Simulation summary

When the indium aluminum gallium nitride In₄AlGaN₆ (Cm) is calculated with DFT-PBE, the B_0 is 139 GPa. We ran DFT-r2SCAN on a phosphorus dopant on a germanium site in CGeSi₄ (P3m1) (1 in every 4 substituted) and found that its substitution energy E_sub is 1.2 eV. When a sheet of 2H-SnS2 (P-3m1) (2 layers) is calculated with DFT (LDA), the ionization potential is 6.8 eV. In experiments on SnS2 (P-3m1), the ionisation energy is 6.44 eV (single crystal, 300 K, slight surface contamination, possible band bending, XPS). When the (100) facet of lithium phosphide LiP₅ (Pna2₁) (slab thickness = 5.3 Å) is calculated with DFT-PBE, the E_vac − E_CBM is 3.9 eV. When a 2D sheet of BP is calculated with DFT (LDA), the ionization potential is 5.3 eV. When a neutral Sn vacancy (next to 4 Sn) in Sn3Si (P-4m2) (32-atom cell) is calculated with rev-vdW-DF2, the calculated HOMO-LUMO gap is 0.000 eV. We ran DFT-PBE on Sr2SbVO6 (Pm) and found that its ρ_calc is 4.574 g/cc, its average nearest-neighbor distance ⟨d_NN⟩ is 2.012 Å, its cell parameter a is 3.749 Å, its lattice parameter b is 6.233 Å, its c is 7.147 Å and its conventional unit cell angle β is 105.2 °. We ran DFT (LDA) on the tungsten chromium silicide WCrSi₄ (Cmmm) and found that its V/N is 12 Å3/atom. When a neutral hafnium antisite on the gallium site in intermetallic HfAgGa₂ (P4/mmm) (32-atom cell, μ_i = μ_i(pure element)) is calculated with DFT-PBE, the E_f is 1.0 eV. When Bi substituting for Ge in Ta2W3Ge2Si8 (Fmm2) (25% Bi) is calculated with DFT-r2SCAN, the electronic density of states near the Fermi level (within about 0.4 eV) is 0.239 states/eV per atom. We ran DFT-PBE on the (001) facet of pyrite CuS₂ (slab thickness = 11.6 Å) and found that its electronic density of states near the Fermi level (within about 0.2 eV) is 0.481 states/eV per atom. We ran DFT (LDA) on H₃ISr₂ (P-3m1) and found that its calculated band gap is 1.7 eV. We ran PBEsol+D3(BJ) on the (11-20) facet of magnesium cadmium zinc oxide MgCdZn₂O₄ (P3m1) (slab thickness = 8.4 Å) (remark: doubtful: it includes the strain energy of another functional's geometry) and found that its surface energy σ is 1.4 J m⁻². We ran DFT-PBEsol on the sodium copper oxide Na₃CuO₂ (Ibam) and found that its cell parameter a is 5.276 Å, its lattice parameter b is 10.44 Å and its c is 5.922 Å. We ran DFT-PBEsol on a neutral missing nickel atom in L12 NiPt₃ (Pm-3m) (32-atom simulation cell, Pt-rich chemical potentials) (remark: doubtful) and found that its E_f is 0.8 eV. We ran DFT-PBEsol on the (11-20) surface of InBP2 (R3m) (3.6 Å film) and found that its calculated band gap is 1.2 eV.